Computed values

## RbNaCdTe<sub>2</sub> in I-4m2
PBEsol results
remark: doubtful
static dielectric constant: 13.8

## TaNb3Mn2 in Fmm2
PBEsol+SOC results
D(E) averaged from about 0.4 eV below to about 0.4 eV above E<sub>F</sub>: 1.302 states/eV per atom
largest local spin magnetic moment μ<sub>spin</sub>: 0.955 μ_B
maximum on-site orbital magnetic moment (absolute value): 0.028 μ_B

## K<sub>3</sub>NaN<sub>4</sub>Cl<sub>2</sub> in Cm
HSE06 results
formation energy from the elements: -0.74 eV per atom

## SrCaAuZn in Amm2
PBEsol results
Poisson's ratio from the Hill-averaged bulk and shear moduli: 0.313
longitudinal sound speed in the polycrystalline material: 3.138 km/s
speed of sound (shear waves, polycrystal): 1.636 km/s
Debye temperature from elastic wave velocities: 181.6 K